DFT results

Calculations on Co2NiPt2Cu (I4/mmm) with HSE06 yield a DOS within ~0.4 eV of EF of 0.335 states/eV per atom, a spin polarisation of the electronic states near the Fermi level of -41.74 %, a maximum atom-resolved spin moment of 2.421 μB and a ΔH_mix relative to Co₂Pt₃Cu (P4/mmm) and Co₂Ni₃Cu (P4/mmm) of -50.48 meV atom⁻¹.
With HSE06, we obtain for NaPS2 (R3m) a volumetric mass density of 2.657 g cm⁻³, an average nearest-neighbor distance of 2.559 Å, a lattice constant a of 3.572 Å, a length of lattice vector c of 20.03 Å and an average P-site bond length (6 nearest neighbors) of 2.460 Å.
Calculations on BeZn3S2Se2 (Pm) with HSE06 yield a V/N of 20.0 Å³ per atom.
Calculations on 1T-niobium disulfide (P3̄m1) with rev-vdW-DF2 yield a DOS within ~0.4 eV of EF of 0.536 states/eV per atom.
With PBEsol, we obtain for Rb2Au2Se3S (Amm2) a relative permittivity εr (electronic contribution, averaged over directions) of 7.337 and a directionally averaged long-wavelength refractive index of 2.709.
Calculations on MoWRh4Cu2 (Cmmm) with HSE06 yield an incompressibility of 277 GPa.
With r2SCAN, we obtain for YAgSe2 (P3m1) a lowest zone-center optical phonon frequency (negative if imaginary) of 54.57 cm⁻¹, a lattice thermal conductivity at 300 K, averaged over x, y and z of 0.820 W/m·K, a lattice thermal conductivity perpendicular to the c axis at 300 K of 0.971 W/m·K, a lattice thermal conductivity in the c direction at 300 K of 0.520 W/m·K and a mean κ_lat of the monoisotopic crystal at T = 300 K of 0.822 W/m·K.
Calculations on Ti8PbGe3 (Imm2) (at 5 GPa) with r²SCAN+SOC yield a V/N of 15.8 Å³ per atom.